| Formula | Case | Functional | Remark | Result |
|---|---|---|---|---|
| clean W(110) | reaction Mo(NtBu)2(NMe2)2 → Mo(NtBu)(NMe2)2* + NtBu* (Mo(NtBu)2(NMe2)2 = bis(tert-butylimido)bis(dimethylamido)molybdenum) at a full inhibitor layer of pyridine (bound by pyridine → C5H4N* + ½ H2; 4.7 per nm²), less one molecule per cell,, 10 Pa gas pressure, 1.48 nm² cell | transition-state theory on rev-vdW-DF2//r2SCAN+rVV10 | not checked against measurements; from a constrained structure, not a true saddle; the inhibitors move aside, over an unknown barrier; with estimated vibrations | log10[k(250 °C)/s⁻¹] for the adsorbed precursor state reacting -40.5 |
| amorphous SiO2 with 4.1×10¹⁴ OH/cm² | reaction O-H* + Hf(OtBu)4 → O-Hf(OtBu)3* + tBuOH (Hf(OtBu)4 = tetrakis(tert-butoxo)hafnium) at a full inhibitor layer of butylphosphonic acid (bound by BuPO3H2 + OH* → PC4H10O3* + H2O; 3.4 per nm²), less one molecule per cell,, 10 Pa gas pressure, 1.45 nm² cell | transition-state theory on ωB97M-V//r2SCAN+rVV10 | not checked against measurements; from a constrained structure, not a true saddle; one patch of a glass that a learned potential made; the slab has a lower form; with estimated vibrations | log10[k(250 °C)/s⁻¹] for the adsorbed precursor state reacting -4.3 |
| bare Co(0001) | reaction CoCp2 → Co(C5H5)* + C5H5* (CoCp2 = bis(cyclopentadienyl)cobalt) at a full inhibitor layer of acetylacetone (enol) (bound by Hacac → C5H7O2* + ½ H2; 2.7 per nm²), 1.47 nm² cell, gas at 10 Pa | transition-state theory on optB88-vdW//r2SCAN+rVV10 | not checked against measurements; a structure isn't fully relaxed; a surface atom is drawn up, over an unknown barrier; from a constrained structure, not a true saddle; the inhibitors move aside, over an unknown barrier; with estimated vibrations | log10[k(250 °C)/s⁻¹] for the adsorbed precursor state reacting -34.3 |
| bare cubic TaN(100), distorted | reaction BuPO3H2 → O2P(OH)Bu* + H* (by O-H scission, on the surface's metal atoms; BuPO3H2 = butylphosphonic acid), 10 Pa gas pressure, 1.54 nm² cell | transition-state theory on optB88-vdW//r2SCAN+rVV10 | r2SCAN+rVV10 missed its lab check on sticking probabilities; a structure isn't fully relaxed; its electronic state is in doubt; the adsorbed molecule has all but reacted; the ideal slab's distortion is peculiar to this cell; with estimated vibrations | log10[k(250 °C)/s⁻¹] for the adsorbed precursor state reacting 6.5 |
| clean Ru(0001) | reaction Hf(NEtMe)4 → Hf(NEtMe)3* + NEtMe* (Hf(NEtMe)4 = tetrakis(ethylmethylamido)hafnium) at a full inhibitor layer of (dimethylamino)trimethylsilane (bound by SiMe3(NMe2) → SiC5H14N* + ½ H2; 1.9 per nm²), 10 Pa gas pressure, 1.57 nm² cell | transition-state theory on rev-vdW-DF2//r2SCAN+rVV10 | not checked against measurements; from a constrained structure, not a true saddle; the inhibitors move aside, over an unknown barrier; with estimated vibrations | log10[k(250 °C)/s⁻¹] for the adsorbed precursor state reacting -13.9 |
| amorphous Al2O3 with 7.2 OH per nm² | reaction AlMe3 → AlMe2* + Me* (AlMe3 = trimethylaluminium) at a full inhibitor layer of aniline (bound by aniline + OH* → C6H6N* + H2O; 4.5 per nm²), less one molecule per cell,, 1.11 nm² cell, gas at 10 Pa | transition-state theory on ωB97M-V//r2SCAN+rVV10 | not checked against measurements; one patch of a glass that a learned potential made; the slab has a lower form; with estimated vibrations | log10[k(250 °C)/s⁻¹] for the adsorbed precursor state reacting 4.6 |
| clean Cu(111) | reaction [C4H9S]* + Hf(OiPr)4 → OiPr* + [C4H9S]Hf(OiPr)3 (Hf(OiPr)4 = tetraisopropoxohafnium) at a full inhibitor layer of butanethiol (bound by BuSH → C4H9S* + ½ H2; 6.1 per nm²), less one molecule per cell,, 10 Pa gas pressure, 1.48 nm² cell | transition-state theory on optB88-vdW//r2SCAN+rVV10 | not checked against measurements; a higher saddle may lie on the way; a surface atom is drawn up, over an unknown barrier; an inhibitor lifts off the surface, over an unknown barrier; from a constrained structure, not a true saddle; the true top may be higher; with estimated vibrations | log10[k(250 °C)/s⁻¹] for the adsorbed precursor state reacting -12.5 |
| bare Pt(111) | reaction Mo(NMe2)4 → Mo(NMe2)3* + NMe2* (Mo(NMe2)4 = tetrakis(dimethylamido)molybdenum), 1.07 nm² cell, gas at 10 Pa | transition-state theory on optB88-vdW//r2SCAN+rVV10 | r2SCAN+rVV10 missed its lab check on sticking probabilities; a higher saddle may lie on the way; crowded by its periodic images; its electronic state is in doubt; other bonds change too | log10[k(250 °C)/s⁻¹] for the adsorbed precursor state reacting 7.4 |
| bare Mo(110) | reaction MoCl5 → MoCl4* + Cl* at a full inhibitor layer of aniline (bound by aniline → C6H6N* + ½ H2; 2.6 per nm²), 1.54 nm² cell, gas at 10 Pa | transition-state theory on rev-vdW-DF2//r2SCAN+rVV10 | not checked against measurements; each molecule is taken to wait as the bound ion; from a constrained structure, not a true saddle; the adsorbed precursor is ionized, so this holds only at about one per cell; the inhibitors move aside, over an unknown barrier; the top may be a constrained point on the way into the layer; with estimated vibrations | log10[k(400 °C)/s⁻¹] for the adsorbed precursor state reacting -4.3 |
| β-Si3N4(0001) with a mixed termination of Si-H at 6.0 nm⁻² and NH at 6.0 nm⁻² | reaction Si-H* + SiMe3(NMe2) → Si-SiMe3* + HNMe2 (SiMe3(NMe2) = (dimethylamino)trimethylsilane), 10 Pa gas pressure, 1.50 nm² cell | transition-state theory on rev-vdW-DF2//r2SCAN+rVV10 | this method missed its lab check on sticking probabilities; with estimated vibrations | log10[k(250 °C)/s⁻¹] for the adsorbed precursor state reacting -13.4 |
| amorphous TiO2 with 4.1×10¹⁴ OH/cm² | reaction O-H* + MoCl5 → O-MoCl4* + HCl at a full inhibitor layer of butanethiol (bound by BuSH + OH* → C4H9S* + H2O; 2.7 per nm²), 10 Pa gas pressure, 1.46 nm² cell | transition-state theory on optB88-vdW//r2SCAN+rVV10 | not checked against measurements; a lower path may exist; an unconfirmed saddle; one patch of a glass that a learned potential made; with estimated vibrations | log10[k(400 °C)/s⁻¹] for the adsorbed precursor state reacting 1.7 |
| Si(110), with one H on each top Si atom | reaction GeH4 → GeH3* + H* (opening one of the surface's Si-Si bonds), 1.25 nm² cell, gas at 10 Pa | transition-state theory on HSE06-D3(BJ)//r2SCAN+rVV10 | r2SCAN+rVV10 missed its lab check on sticking probabilities; with estimated vibrations | log10[k(250 °C)/s⁻¹] for the adsorbed precursor state reacting -12.0 |
| amorphous HfO2 with 6.7 OH per nm² | reaction [C6H6N]* + MoO2Cl2 → Cl* + [C6H6N]MoO2Cl at a full inhibitor layer of aniline (bound by aniline + OH* → C6H6N* + H2O; 4.2 per nm²), 1.19 nm² cell, gas at 10 Pa | transition-state theory on rev-vdW-DF2//r2SCAN+rVV10 | not checked against measurements; an unconfirmed saddle; one patch of a glass that a learned potential made; with estimated vibrations | log10[k(400 °C)/s⁻¹] for the adsorbed precursor state reacting 4.7 |
| amorphous MoO3 slab with a surface OH density of 4.1 per nm², modeling the native oxide on molybdenum | reaction H2 → H* + H*, 10 Pa gas pressure, 1.46 nm² cell | transition-state theory on optB88-vdW//r2SCAN+rVV10 | r2SCAN+rVV10 missed its lab check on barriers; one patch of a glass that a learned potential made; with estimated vibrations | log10[k(250 °C)/s⁻¹] for the adsorbed precursor state reacting -5.1 |
| Cu2O(100) with 5.6 bridging OH per nm² (a model of copper's native oxide) | reaction O-H* + Ru(tmm)(CO)3 → O-Ru(CO)3(tmm·H)* (Ru(tmm)(CO)3 = tricarbonyl(trimethylenemethane)ruthenium) at a full inhibitor layer of ethanol (bound by EtOH + OH* → C2H5O* + H2O; 5.6 per nm²), less one molecule per cell,, 1.43 nm² cell, gas at 10 Pa | transition-state theory on optB88-vdW//r2SCAN+rVV10 | not checked against measurements; with estimated vibrations | log10[k(250 °C)/s⁻¹] for the adsorbed precursor state reacting -7.2 |
| bare TiN(100) | reaction Si(nPr)(OMe)3 → C6H15O3Si* + H* (by C-H scission, with the H going to the surface's N; Si(nPr)(OMe)3 = trimethoxy(propyl)silane), 1.16 nm² cell, gas at 10 Pa | transition-state theory on optB88-vdW//r2SCAN+rVV10 | r2SCAN+rVV10 missed its lab check on sticking probabilities; crowded by its periodic images; with estimated vibrations | log10[k(250 °C)/s⁻¹] for the adsorbed precursor state reacting -0.2 |
| native oxide of tungsten, modeled as amorphous WO3 with 4.1 OH per nm² | reaction O-[C4H13NSi]* + MoO2Cl2 → O-MoOCl2(O[C4H13NSi])* at a full inhibitor layer of bis(dimethylamino)dimethylsilane (bound by SiMe2(NMe2)2 + 2 H* → SiC4H13N* + C2H7N; 2.0 per nm²), less one molecule per cell,, 10 Pa gas pressure, 1.46 nm² cell | transition-state theory on rev-vdW-DF2//r2SCAN+rVV10 | not checked against measurements; one patch of a glass that a learned potential made; with estimated vibrations | log10[k(400 °C)/s⁻¹] for the adsorbed precursor state reacting -0.2 |
| wurtzite CoO(0001) with 5.7 bridging OH per nm² (a model of native cobalt oxide) | reaction [C2H3O2]* + Ru(EtCp)2 → EtCp* + [C2H3O2]Ru(EtCp)* (Ru(EtCp)2 = bis(ethylcyclopentadienyl)ruthenium) at a full inhibitor layer of acetic acid (bound by AcOH + OH* → C2H3O2* + H2O; 5.7 per nm²), less one molecule per cell,, 10 Pa gas pressure, 1.40 nm² cell | transition-state theory on rev-vdW-DF2//r2SCAN+rVV10 | not checked against measurements; from a constrained structure, not a true saddle; this method nearly closes the oxide's gap; with estimated vibrations | log10[k(250 °C)/s⁻¹] for the adsorbed precursor state reacting -32.7 |
| Si0.5Ge0.5(100)-(2×1), with one H on each dimer atom | reaction PCl3 → PCl2* + Cl* (opening one of the surface's Si-Ge bonds), 1.22 nm² cell, gas at 10 Pa | transition-state theory on rev-vdW-DF2//r2SCAN+rVV10 | this method missed its lab check on sticking probabilities; a lower path may exist; one random arrangement of the alloy; with estimated vibrations | log10[k(250 °C)/s⁻¹] for the adsorbed precursor state reacting -0.7 |